Simulation summary

We ran r²SCAN on ordered Ba0.5Ca0.5IrO4 (space group C2) and found that its net magnetic moment μ is 0.17 Bohr magnetons per atom. We ran TASK on Cd2Ni3Pt3 (space group Pmmm) (ferromagnetic order) and found that its net magnetic moment μ is 0.31 Bohr magnetons per atom.